## ScV2 (I4/mmm, no. 139), (101) surface, 9.0 Å thick
r²SCAN results
WF: 3.55 eV

## Ce2In, (11-20) thin film, ca. 8 Å thick, outermost cerium exchanged for yttrium
GGA-PBEsol results
net magnetic moment μ: 0.39 μB per atom

## AuAl (P6_3/mcm, no. 193)
GGA-PBEsol results
theoretical bandgap energy: 0.00 eV
experimental value: AuAl (phase not stated): band gap = 0 eV (metallic, no gap)

## LaMoO4F (C2/m)
HSE results
theoretical width of the largest electronic gap close to EF: 5.258 eV
theoretical electronic gap between occupied and empty levels: 5.258 eV

## Cd8S6TeSe (Pm)
r²SCAN results
volume per atom: 27.0 Å³/atom

## Ir2PtAl3 (P4/mmm, no. 123)
rVV10 results
theoretical bandgap energy: 0.00 eV

## MgCd2SSe2 (P3m1, no. 156), (11-20) surface, 3.9 Å thick
r²SCAN results
remark: doubtful: it includes the strain energy of another functional's geometry
E_surf: 0.35 J/m²

## Sc2Rh4ZnSn (R-3m, no. 166)
r²SCAN results
lattice parameter a: 4.444 angstrom
c-axis length: 21.80 angstrom
D_calc: 9.159 g/cc
average nearest-neighbor distance: 2.672 angstrom
shortest interatomic distance: 2.631 angstrom

## Ru2O5 (C2/m), neutral O vacancy (site 2 of 3), 28-atom cell
r2SCAN+D3(BJ)-ATM results
DOS near EF (about ±0.4 eV): 0.488 states/eV per atom

## SrHN (Cmcm, no. 63), (010) surface, 12.6 Å thick
GGA-PBEsol results
IP: 2.25 eV

## YbCo2 (Fd-3m), neutral Co vacancy, 24-atom cell, Co-rich
GGA-PBEsol results
remark: doubtful
ΔEf: 1.78 eV

## Sc2IrCoGa4 (Amm2, no. 38)
GGA-PBEsol results
E_form: -0.65 eV per atom

## SiO2 (C2/m)
MS2 results
remark: doubtful: it includes the strain energy of another functional's geometry
E_form: -2.57 eV per atom
experimental value: SiO2 (phase not stated): formation enthalpy = -911 kJ/mol (298 K, crystalline)

## Cs2GeSe4 (P-1, no. 2), neutral Cs vacancy (VCs) (site 1 of 2), 28 atoms per supercell
HSE results
remark: doubtful: the k-mesh, or the interpolation on it, may be too coarse
theoretical width of the largest electronic gap close to EF: 2.514 eV

## β-TeI, Bi on the Te site (BiTe) (5-fold site), substituted fraction x = 1/12
B3PW91 results
theoretical width of the largest electronic gap close to EF: 1.076 eV
theoretical electronic gap between occupied and empty levels: 1.076 eV
total magnetic moment per cell: 1 μB
highest spin moment of any atom: 0.276 μB
experimental value: undoped TeI (β, C2/m): band gap = 0.78 eV (single crystal, thermal gap from conductivity, electrical conductivity vs temperature)

## ordered HfS1.25Se0.25Te0.5 (Pm, no. 6), 2D sheet, 2 monolayers
LDA results
remark: doubtful
WF: 5.17 eV